Calculated properties

When Mg1 Pd2 Zr1 (space group Fm-3m, No. 225) is calculated with r²SCAN (remark: without LO-TO splitting), the highest zone-center phonon is 261 cm-1. When C4 Hf3 Mo1 (space group Pm-3m, No. 221) is calculated with GGA-PBEsol (remark: without LO-TO splitting), the highest zone-center phonon is 591 cm-1.